Computed values

According to HSEsol, VSe<sub>2</sub> (vanadium diselenide) (No. 164) (biaxially strained by +2.25% in the (0001) plane) has a total magnetic moment per atom of 0.00 Bohr magnetons per atom.
According to rSCAN, Ba2LaIrO6 (R-3) (-2.4% biaxial strain in the (0001) plane) has a total magnetic moment per atom of 0.20 Bohr magnetons per atom.
According to MS2, Co<sub>2</sub>Cu (No. 164) has a total magnetic moment per atom of 1.14 Bohr magnetons per atom.
According to PBEsol, As2FeAlO6 (C2/m) (remark: doubtful) has a total magnetic moment per atom of 0.24 Bohr magnetons per atom.
At the WC level, NiCO<sub>3</sub> (nickel carbonate) (No. 167) (ferromagnetic order) shows a total magnetic moment per atom of 0.40 Bohr magnetons per atom.
According to PBEsol, Sr2CdFeO4 (I4/mmm) (-2.4% biaxial strain in the (100) plane) has a total magnetic moment per atom of 0.38 Bohr magnetons per atom.
According to PBEsol, corundum V2O3 (R-3c) has a total magnetic moment per atom of 0.44 Bohr magnetons per atom.
According to LDA, CdCoO2 (R3m) (remark: not the ground state) has a total magnetic moment per atom of 0.73 Bohr magnetons per atom.
According to r²SCAN, GdLaSi<sub>4</sub> (No. 119) has a total magnetic moment per atom of 1.17 Bohr magnetons per atom.
At the LDA level, NaTmO<sub>2</sub> (No. 141) (biaxially strained by +3% in the (001) plane) shows a total magnetic moment per atom of 0.50 Bohr magnetons per atom.
At the PBE level, SrFeO2 (P4/mmm) shows a total magnetic moment per atom of 1.00 Bohr magnetons per atom.
According to r2SCAN0, NaGdO<sub>2</sub> (No. 141) (biaxially strained by +3% in the (001) plane) has a total magnetic moment per atom of 1.75 Bohr magnetons per atom.